Relaxed structures from a DFT study of C on O's site next to C on O's site in SiO2 (P3221)

They can include metastable forms and reference structures, such as a clean host or a free molecule. Learned potentials proposed many of the starting structures, and made any amorphous part.

A periodic cell (C2O94Si48), relaxed in HSE06:
144
Lattice="-12.4556 4.3147 0 -2.4911 -12.9442 0 7.4733 4.3147 10.9336" pbc="T T T"
Si -6.134 -10.674 0.043
Si -8.685 -6.434 0.014
Si -13.656 -6.326 0.031
Si -8.829 2.152 0.141
O -2.296 -6.301 0.45
O -4.852 -1.666 0.643
O -7.274 -6.133 0.731
O -12.233 -6.039 0.735
O -4.758 -10.402 0.828
O -2.405 -2.577 0.807
O -9.719 -1.75 0.765
O -7.381 2.442 0.783
O 0.117 -2 0.967
O -9.776 -6.857 1.125
O -4.777 -6.885 1.094
O -7.272 -2.601 1.094
O -12.235 -2.406 1.052
O -4.817 1.88 1.071
O -2.239 -11.122 1.161
O -9.839 1.627 1.294
Si -3.724 -2.222 1.65
Si -1.259 -6.528 1.652
Si -11.187 -6.571 1.849
Si -6.184 -6.601 1.823
Si -6.218 2.066 1.833
Si -3.64 -10.843 1.896
Si -8.656 -2.271 1.857
Si -11.233 1.902 2.069
O -4.256 -3.584 2.315
O -6.67 -7.955 2.54
O -11.733 -7.934 2.516
O -1.609 -7.842 2.521
O -1.347 -5.193 2.555
O -9.207 -3.6 2.577
O -6.589 0.681 2.563
O -1.582 0.732 2.616
O -3.44 -1.113 2.788
O -6.002 -5.446 2.932
O 0.791 -3.729 2.94
O -6.092 3.236 2.938
O -3.47 -9.66 2.98
O -11.003 -5.457 3.002
O -8.44 -1.133 2.976
O 1.402 -1.153 3.065
Si -5.061 -4.278 3.517
Si -2.624 0.008 3.603
Si -7.616 -8.636 3.653
Si -2.498 -8.568 3.658
Si -0.526 -4.378 3.679
Si -10.086 -4.336 3.711
Si -7.52 -0.014 3.676
Si -10.096 4.299 3.688
O -1.37 -3.11 4.23
O -3.642 1.098 4.214
O -5.987 -3.201 4.265
O -8.53 -7.529 4.377
O -3.408 -7.467 4.406
O -8.474 1.076 4.378
O -11.055 -3.286 4.466
O 1.461 1.081 4.453
O -3.981 -4.873 4.555
O -1.534 -9.296 4.731
O -9.088 3.615 4.746
O -9.088 -5.006 4.788
O -6.566 -0.691 4.789
O -1.815 -0.638 4.841
O -4.193 3.597 4.761
C -0.405 -5.568 5.147
Si -3.394 -6.144 5.347
Si -6.219 -2.126 5.438
Si -1.332 -2.047 5.447
Si -3.717 2.197 5.396
Si -8.576 -6.363 5.492
Si -8.663 2.244 5.474
Si 1.364 2.295 5.513
Si 1.09 -6.607 5.706
C -1.547 -5.977 5.81
O -7.088 -6.143 6.091
O 0.148 -1.905 6.066
O -2.276 2.4 6.086
O 2.519 -6.013 6.211
O -7.278 2.516 6.242
O 2.789 2.535 6.235
O -7.455 -2.621 6.334
O -4.898 -1.987 6.34
O 2.653 -2.537 6.517
O -4.778 1.697 6.5
O -4.449 -6.467 6.566
O -2.33 -2.53 6.616
O 0.249 1.923 6.621
O -7.139 6.159 6.644
O 0.452 -7.33 7.029
Si -5.951 -6.454 7.204
Si 1.227 -2.264 7.215
Si -8.757 -2.242 7.194
Si -1.227 2.041 7.258
Si -6.123 2.105 7.286
Si 3.873 2.059 7.34
Si -1.021 -6.756 7.422
Si -3.72 -2.291 7.391
O -3.839 5.09 7.926
O -1.943 -7.933 7.994
O 3.261 -7.892 7.977
O 0.749 -3.598 7.983
O -1.632 0.653 7.974
O 3.351 0.676 7.99
O -6.594 0.835 8.146
O -4.009 -3.626 8.245
O -8.399 -1.091 8.249
O -5.822 3.366 8.237
O -6.013 -5.299 8.331
O 1.358 -1.035 8.254
O -3.598 -1.037 8.393
O -1.26 3.199 8.386
O -0.949 -5.569 8.525
O 4.022 3.15 8.521
Si 2.329 -0.008 9.036
Si -4.859 4.411 8.989
Si -0.071 -4.364 9.142
Si -7.603 0.013 9.09
Si -2.582 -0.01 9.101
Si -0.334 4.284 9.131
Si 2.454 -8.633 9.158
Si -5.105 -4.309 9.214
O 3.731 -3.325 9.713
O -5.792 5.518 9.694
O -6.043 -3.164 9.846
O -3.457 1.113 9.846
O 1.422 1.102 9.771
O 1.52 -7.579 9.941
O -1.051 -3.33 9.894
O -1.247 5.354 9.91
O 3.191 -0.79 10.147
O -4.019 3.659 10.139
O 0.971 -4.998 10.196
O -1.666 -0.783 10.177
O 0.639 3.572 10.194
O 5.997 3.667 10.216
O -6.728 -0.669 10.262
O -4.384 -5.11 10.412
Si 3.683 -2.16 10.824
Si 1.222 2.246 10.891
Si 6.34 2.235 10.889
Si -3.625 2.307 10.913

A periodic cell (C2O94Si48, charge -1, net moment 1 μB), relaxed in HSE06:
144
Lattice="-12.4556 4.3147 0 -2.4911 -12.9442 0 7.4733 4.3147 10.9336" pbc="T T T"
Si -6.127 -10.661 0.044
Si -8.686 -6.431 0.015
Si -13.652 -6.339 0.018
Si -8.825 2.155 0.147
O -2.297 -6.294 0.462
O -7.281 -6.117 0.735
O -12.231 -6.044 0.727
O -4.859 -1.675 0.668
O -4.75 -10.411 0.835
O -2.412 -2.564 0.801
O -9.729 -1.751 0.761
O -7.378 2.446 0.795
O 0.117 -1.99 0.955
O -2.234 -11.135 1.148
O -9.777 -6.867 1.12
O -4.788 -6.88 1.08
O -7.284 -2.605 1.079
O -12.247 -2.409 1.06
O -4.811 1.877 1.069
O -9.841 1.655 1.301
Si -1.262 -6.49 1.682
Si -3.72 -2.228 1.667
Si -11.186 -6.574 1.845
Si -6.187 -6.59 1.821
Si -8.663 -2.276 1.85
Si -6.21 2.06 1.833
Si -3.627 -10.848 1.898
Si -11.245 1.907 2.074
O -4.24 -3.591 2.335
O -11.736 -7.937 2.51
O -6.682 -7.945 2.535
O -1.621 -7.81 2.539
O -1.337 -5.13 2.531
O -9.21 -3.607 2.564
O -6.582 0.673 2.559
O -1.57 0.726 2.619
O -3.435 -1.109 2.796
O -6.007 -5.434 2.923
O 0.806 -3.716 2.941
O -6.077 3.222 2.945
O -3.45 -9.666 2.969
O -10.991 -5.47 2.998
O -8.436 -1.135 2.964
O 1.38 -1.131 3.057
Si -5.048 -4.293 3.538
Si -2.609 0.004 3.612
Si -7.606 -8.642 3.654
Si -2.524 -8.537 3.666
Si -0.501 -4.386 3.726
Si -10.075 -4.344 3.713
Si -7.52 -0.018 3.67
Si -10.109 4.307 3.683
O -1.371 -3.071 4.18
O -3.629 1.099 4.218
O -5.983 -3.197 4.259
O -8.532 -7.562 4.398
O -3.503 -7.47 4.359
O -8.469 1.081 4.365
O 1.464 1.102 4.446
O -11.026 -3.33 4.495
O -4.008 -4.9 4.585
O -1.565 -9.282 4.738
O -9.039 -5.029 4.748
O -9.101 3.614 4.737
O -6.571 -0.693 4.788
O -4.167 3.596 4.751
O -1.803 -0.627 4.854
C -0.356 -5.517 5.136
Si -3.345 -6.171 5.363
Si -6.221 -2.13 5.436
Si -1.325 -2.06 5.429
Si -3.706 2.198 5.397
Si -8.562 -6.372 5.49
Si -8.668 2.244 5.464
Si 1.355 2.317 5.508
Si 1.042 -6.569 5.667
C -1.602 -5.951 5.835
O -7.078 -6.164 6.095
O 0.149 -1.905 6.068
O -2.274 2.399 6.101
O 2.517 -6.016 6.172
O -7.281 2.52 6.231
O 2.783 2.544 6.229
O -7.455 -2.623 6.332
O -4.901 -1.978 6.339
O 2.657 -2.538 6.514
O -4.781 1.709 6.493
O -4.439 -6.517 6.572
O -2.329 -2.516 6.604
O 0.252 1.917 6.623
O -7.142 6.182 6.639
O 0.436 -7.285 7.019
Si -5.928 -6.478 7.198
Si 1.227 -2.269 7.211
Si -8.781 -2.235 7.162
Si -6.13 2.108 7.278
Si -1.217 2.051 7.27
Si 3.869 2.079 7.333
Si -1.05 -6.69 7.385
Si -3.714 -2.288 7.379
O -3.846 5.075 7.932
O -1.933 -7.896 8.015
O 3.262 -7.885 7.968
O 0.774 -3.581 8.018
O -1.628 0.667 7.993
O 3.36 0.691 7.986
O -6.597 0.832 8.132
O -4.008 -3.616 8.239
O -8.412 -1.084 8.224
O 1.369 -1.02 8.233
O -5.837 3.365 8.237
O -5.998 -5.317 8.327
O -3.595 -1.032 8.383
O -1.24 3.211 8.391
O 4.013 3.164 8.519
O -0.913 -5.586 8.591
Si 2.338 -0.004 9.026
Si -4.871 4.409 8.992
Si 2.45 -8.616 9.147
Si -7.606 0.004 9.074
Si -2.589 -0.005 9.104
Si -0.311 4.306 9.129
Si -0.055 -4.364 9.159
Si -5.093 -4.319 9.202
O 3.745 -3.329 9.717
O -5.805 5.519 9.692
O -6.039 -3.183 9.843
O -3.472 1.113 9.848
O 1.436 1.102 9.773
O 1.529 -7.56 9.937
O -1.042 -3.319 9.896
O -1.246 5.339 9.937
O 3.202 -0.796 10.129
O -4.038 3.654 10.145
O 0.994 -4.962 10.237
O -1.68 -0.778 10.187
O -6.725 -0.69 10.236
O 0.654 3.574 10.195
O 5.991 3.671 10.203
O -4.362 -5.108 10.4
Si 3.691 -2.159 10.824
Si 1.225 2.247 10.892
Si 6.335 2.242 10.885
Si -3.643 2.304 10.922

A periodic cell (C2O94Si48), relaxed in DD-r2SCAN (41.7% exact exchange):
144
Lattice="-12.2604 4.2471 0 -2.4521 -12.7414 0 7.3562 4.2471 10.7833" pbc="T T T"
Si -8.528 -6.303 0.023
Si -13.421 -6.2 0.037
Si -6.017 -10.478 0.05
Si -8.658 2.159 0.143
O -2.207 -6.193 0.404
O -4.716 -1.646 0.61
O -7.099 -6.046 0.689
O -11.983 -5.943 0.691
O -9.512 -1.734 0.719
O -7.192 2.42 0.724
O -4.615 -10.227 0.767
O -2.301 -2.542 0.896
O -12.066 2.282 0.897
O -4.638 -6.76 1.147
O -7.098 -2.556 1.142
O -11.998 -2.367 1.104
O -4.67 1.841 1.123
O -2.142 -10.943 1.196
O -9.564 -6.755 1.156
O -9.609 1.626 1.323
Si -1.231 -6.439 1.638
Si -3.653 -2.208 1.665
Si -10.99 -6.49 1.828
Si -6.067 -6.514 1.819
Si -8.504 -2.256 1.846
Si -6.094 2.015 1.815
Si -3.562 -10.689 1.875
Si -11.025 1.866 2.042
O -4.218 -3.563 2.286
O -6.576 -7.868 2.491
O -11.559 -7.846 2.456
O -1.615 -7.752 2.466
O -9.077 -3.586 2.516
O -6.519 0.634 2.492
O -1.588 0.682 2.536
O -1.368 -5.131 2.551
O -3.433 -1.126 2.825
O -5.946 -5.386 2.948
O 0.775 -3.695 2.87
O -6.014 3.148 2.945
O -3.443 -9.545 2.989
O -10.851 -5.41 3.001
O -8.348 -1.144 2.983
O 1.356 -1.151 3.06
Si -5.032 -4.199 3.498
Si -7.52 -8.498 3.62
Si -2.5 -8.421 3.622
Si -0.534 -4.296 3.628
Si -7.445 0.002 3.629
Si -2.603 0.015 3.57
Si -9.966 4.25 3.644
Si -9.951 -4.27 3.667
O -5.952 -3.092 4.184
O -1.349 -3.017 4.155
O -3.588 1.131 4.15
O -8.419 -7.365 4.29
O -3.399 -7.291 4.309
O -8.383 1.122 4.275
O 1.405 1.129 4.348
O -10.912 -3.203 4.374
O -3.981 -4.739 4.578
O -1.554 -9.089 4.732
O -8.982 3.62 4.738
O -8.97 -4.883 4.774
O -6.509 -0.617 4.771
O -1.783 -0.582 4.811
O -4.157 3.583 4.758
C -0.398 -5.447 5.101
Si -3.364 -6.022 5.301
Si -3.642 2.192 5.349
Si -8.441 -6.241 5.431
Si -6.107 -2.041 5.376
Si -1.28 -1.984 5.381
Si -8.514 2.248 5.405
Si 1.341 2.292 5.449
Si 1.083 -6.486 5.63
C -1.531 -5.866 5.753
O -6.956 -6.036 6.004
O 0.206 -1.868 5.957
O -2.196 2.392 5.998
O 2.522 -5.935 6.109
O -7.102 2.487 6.106
O 2.776 2.504 6.126
O -4.738 -1.91 6.181
O -7.26 -2.544 6.35
O -4.368 -6.395 6.527
O 2.672 -2.487 6.489
O -4.648 1.662 6.472
O -2.228 -2.479 6.57
O 0.281 1.879 6.579
O -7.002 6.049 6.591
O 0.461 -7.21 6.942
Si -5.868 -6.39 7.132
Si 1.229 -2.252 7.133
Si -8.614 -2.239 7.129
Si -6.025 2.029 7.195
Si -1.196 1.991 7.18
Si 3.81 2.003 7.248
Si -1.007 -6.671 7.34
Si -3.64 -2.268 7.283
O 3.194 -7.846 7.83
O 0.728 -3.596 7.84
O -1.638 0.605 7.846
O -3.831 4.948 7.795
O -1.908 -7.862 7.877
O 3.261 0.627 7.853
O -6.559 0.739 7.962
O -3.996 -3.617 8.059
O 1.305 -1.067 8.208
O -5.775 3.234 8.21
O 3.903 -5.389 8.253
O -5.95 -5.286 8.292
O -3.559 -1.076 8.342
O -1.25 3.105 8.334
O 3.919 3.061 8.448
O -0.955 -5.518 8.46
Si 2.258 -0.003 8.932
Si -4.83 4.325 8.891
Si 2.381 -8.506 9.039
Si -0.097 -4.289 9.024
Si -7.535 0.002 8.987
Si -2.572 -0.006 8.997
Si -0.345 4.22 9.031
Si -5.049 -4.242 9.091
O -5.756 5.452 9.54
O 3.643 -3.222 9.569
O 1.364 1.132 9.614
O -1.063 -3.214 9.706
O -5.965 -3.073 9.681
O -3.449 1.137 9.68
O -1.249 5.324 9.745
O 1.473 -7.407 9.761
O 0.916 -4.865 10.119
O -1.659 -0.706 10.108
O 3.119 -0.721 10.07
O 0.609 3.568 10.132
O 5.86 3.635 10.125
O -3.985 3.652 10.069
O -6.642 -0.614 10.167
O -4.304 -4.966 10.306
Si 3.641 -2.089 10.696
Si 1.221 2.238 10.764
Si 6.253 2.213 10.755
Si -3.56 2.291 10.782

A periodic cell (C2O94Si48, charge -1, net moment 1 μB), relaxed in DD-r2SCAN (41.7% exact exchange):
144
Lattice="-12.2604 4.2471 0 -2.4521 -12.7414 0 7.3562 4.2471 10.7833" pbc="T T T"
Si -8.533 -6.305 0.021
Si -13.422 -6.211 0.027
Si -10.936 -1.961 0.008
Si -6.012 -10.465 0.052
Si -8.656 2.165 0.146
O -2.209 -6.189 0.414
O -4.725 -1.652 0.635
O -7.108 -6.037 0.689
O -11.985 -5.947 0.684
O -9.524 -1.738 0.716
O -7.193 2.425 0.737
O -4.609 -10.233 0.772
O -2.312 -2.528 0.887
O -12.07 2.293 0.885
O -4.649 -6.759 1.133
O -7.112 -2.562 1.126
O -12.011 -2.369 1.114
O -4.667 1.84 1.121
O -2.139 -10.95 1.19
O -9.568 -6.768 1.151
O -9.615 1.652 1.326
Si -1.238 -6.4 1.668
Si -3.652 -2.213 1.682
Si -10.992 -6.494 1.823
Si -6.072 -6.508 1.815
Si -8.513 -2.263 1.838
Si -6.09 2.01 1.815
Si -3.554 -10.69 1.878
Si -11.04 1.871 2.042
O -4.207 -3.568 2.306
O -11.567 -7.849 2.448
O -6.587 -7.862 2.485
O -1.632 -7.718 2.486
O -1.365 -5.067 2.528
O -9.079 -3.595 2.503
O -6.516 0.626 2.488
O -1.58 0.68 2.54
O -3.431 -1.12 2.832
O -5.956 -5.377 2.935
O 0.786 -3.685 2.864
O -3.435 -9.544 2.98
O -10.838 -5.425 2.998
O -8.347 -1.147 2.97
O -6.002 3.134 2.953
O 1.334 -1.132 3.051
Si -5.024 -4.215 3.517
Si -7.512 -8.504 3.621
Si -2.529 -8.391 3.633
Si -7.448 -0.004 3.622
Si -2.591 0.013 3.578
Si -9.979 4.256 3.638
Si -9.942 -4.278 3.669
Si -0.512 -4.301 3.672
O -1.348 -2.974 4.105
O -5.953 -3.093 4.178
O -3.579 1.132 4.154
O -8.423 -7.392 4.308
O -3.488 -7.296 4.278
O -8.379 1.123 4.265
O 1.405 1.142 4.345
O -10.891 -3.243 4.394
O -4.012 -4.769 4.606
O -1.586 -9.084 4.733
O -8.928 -4.901 4.742
O -8.992 3.617 4.726
O -6.513 -0.621 4.766
O -1.775 -0.571 4.823
O -4.138 3.583 4.752
C -0.348 -5.385 5.094
Si -3.319 -6.046 5.319
Si -8.43 -6.249 5.431
Si -6.112 -2.047 5.372
Si -1.274 -1.996 5.363
Si -8.52 2.246 5.396
Si -3.633 2.194 5.351
Si 1.331 2.308 5.444
Si 1.035 -6.445 5.588
C -1.586 -5.835 5.779
O -6.949 -6.057 6.009
O 0.206 -1.862 5.96
O -2.195 2.391 6.011
O 2.518 -5.938 6.067
O -7.107 2.49 6.096
O 2.77 2.51 6.118
O -4.744 -1.904 6.177
O -7.265 -2.543 6.347
O -4.362 -6.44 6.535
O 2.674 -2.485 6.485
O -4.652 1.671 6.468
O -2.228 -2.464 6.558
O 0.283 1.874 6.581
O -7.007 6.07 6.588
O 0.446 -7.168 6.927
Si -5.849 -6.412 7.128
Si 1.227 -2.255 7.129
Si -8.641 -2.231 7.095
Si -6.032 2.031 7.188
Si -1.188 2.001 7.192
Si 3.804 2.023 7.242
Si -1.035 -6.607 7.301
Si -3.637 -2.267 7.269
O 3.19 -7.838 7.818
O -3.841 4.934 7.8
O -1.896 -7.83 7.892
O 0.751 -3.579 7.876
O -1.637 0.62 7.865
O 3.27 0.641 7.85
O -6.562 0.736 7.949
O -4 -3.607 8.053
O 3.888 -5.382 8.226
O 1.313 -1.052 8.19
O -5.791 3.233 8.209
O -5.939 -5.303 8.289
O -3.56 -1.07 8.329
O -1.232 3.119 8.338
O 3.908 3.075 8.445
O -0.916 -5.539 8.523
Si 2.266 0.002 8.923
Si -4.844 4.322 8.893
Si 2.374 -8.489 9.026
Si -0.084 -4.292 9.04
Si -7.542 -0.007 8.97
Si -2.582 -0.003 8.999
Si -0.324 4.243 9.027
Si -5.043 -4.25 9.08
O -5.77 5.452 9.538
O 3.654 -3.223 9.568
O 1.377 1.136 9.614
O -1.061 -3.21 9.706
O -5.967 -3.091 9.68
O -3.467 1.133 9.686
O 1.481 -7.388 9.758
O -1.249 5.317 9.764
O -1.676 -0.706 10.114
O 3.127 -0.724 10.057
O -6.646 -0.634 10.144
O -4.006 3.645 10.074
O 0.619 3.573 10.134
O 5.855 3.64 10.109
O 0.935 -4.831 10.157
O -4.287 -4.961 10.297
Si 3.647 -2.089 10.694
Si 6.245 2.221 10.749
Si 1.221 2.241 10.765
